* HfV3C4 (space group Pm-3m): HSE Poisson's ratio (Hill average) 0.208, longitudinal speed of sound in a polycrystal 8.561 km/s, transverse speed of sound in a polycrystal 5.200 km/s, elastic Debye temperature 802.9 K
* Ni5Ta (space group F-43m): HSE Poisson's ratio (Hill average) 0.295, longitudinal speed of sound in a polycrystal 5.851 km/s, transverse speed of sound in a polycrystal 3.156 km/s, elastic Debye temperature 464.6 K
* ZnMgSe2 (space group Pmn21): GGA-PBEsol (remark: doubtful: two programs disagree under PBEsol) Poisson's ratio (Hill average) 0.263
* Nb3Se (space group Pm-3n): PET-OMAD-S (machine-learned potential) Poisson's ratio (Hill average) 0.284, longitudinal speed of sound in a polycrystal 5.473 km/s, transverse speed of sound in a polycrystal 3.007 km/s, elastic Debye temperature 391.1 K